According to DFT (PBE), SnSiS (P4/nmm, No. 129) (remark: doubtful: it relaxed to a cell whose proportions differ from the given one's by over 8%) has a cell volume per atom of 22 A^3/atom. According to DFT-LDA, ScY2AlN4 (P4mm, No. 99) (remark: doubtful: the gap is so narrow that the bands may be crossed or inverted) has a calculated bandgap energy of 0.1 eV.